Computed values

Crystal  Symmetry  System  Method  Remark  Result
ordered Ta₀.₅Nb₁.₅Ni  #38  -  HISS  -  density of states within about 0.2 eV of the Fermi energy 0.609 states/eV per atom
KMg4Sb3  R-3m  +3% biaxial strain in the (0001) plane  DD-r2SCANH  -  calculated minimum direct band gap 1.444 eV
YNbO₄ (yttrium niobate)  #65  -  r2SCAN+D3(BJ)  -  formation energy from the elements -3.31 eV/atom
CdSc3N  Pm-3m  -  TM  -  formation energy from the elements -1.03 eV/atom
CaPtN  #131  (110) in-plane biaxial strain of +3%  hybrid DFT (HSE06)  -  V/N 17.4 Å³ per atom
La4CdNiO4  Cmmm  -  DFT (PBEsol)  doubtful: the cell and its end members may not have kept one structure  mixing energy relative to La₂CdO₂ and La₂NiO₂ in the I4/mmm structure 20.79 meV per atom
BiSe₂S₃F  #1  -  HSE06+D3(BJ)  -  calculated E_g 0.66 eV
Ti₄MoPd  #123  -  vdW-DF3-opt1  doubtful: it includes the strain energy of another functional's geometry  formation energy from the elements -0.26 eV/atom
NbIO₄F₂  #1  -  optB88-vdW  -  electron effective mass m* 1.16 m₀
Au₂ZnCl₄  #82  -  DFT (r2SCAN)  -  electron effective mass m* 0.34 m₀
HfLu₂Au  #123  -  DFT (r2SCAN)  -  calculated E_g 0.00 eV
Pd₂Si₃  #194  lattice fixed to that of Ni₂Si₃  hybrid DFT (HSE06)  -  density of states within about 0.2 eV of the Fermi energy 0.181 states/eV per atom